Calculated properties

dissociative electron attachment to gas-phase SbOF3 yielding F⁻ and SbOF2 by PBE0-D3(BJ)//ωB97X-D3(BJ) (remark: not checked against measurements) => thermochemical reaction threshold ΔE(0 K) 0.24 eV